Simulation summary

monolayer H-WTe2 on a polar CuInP2S6 monolayer, √3×√3 on 1×1 cells, rotated by 30°, the polar layer strained to fit, as the polar layer's dipole switches from away from H-WTe2 to toward it; rev-vdW-DF2 with spin-orbit coupling (remark: not checked against measurements; rough, as the gap is nearly or fully closed); change in the valence band offset (H-WTe2's edge minus the polar layer's) -0.276 eV; change in the mean electrostatic potential at H-WTe2's atoms relative to the polar layer's 0.401 V